Simulation summary

When Ba2SbCl [R-3m, rhombohedral] is calculated with PET-OMAD-S (machine-learned potential), the bulk modulus B_0 is 23 GPa. We ran PBEsol on Ti2NbHfC4 [Pmm2, orthorhombic] and found that its electrical resistivity at 300 K is 17.4 μΩ-cm.